[r2SCAN] AgCuGa in Cc: formation energy = 0.0 eV/atom
[rVV10] TaSn3S4Se4 in P3m1: formation energy = -0.5 eV/atom
[r2SCAN] Ga₂Al₂B₃P₇ in Imm2, No. 44: formation energy = -0.4 eV/atom
[r2SCAN] Ba₂CaNbO₆ in C2/m, No. 12, -1.5% [100] uniaxial strain: lowest optical phonon at the zone centre (negative if imaginary) = 31.95 cm⁻¹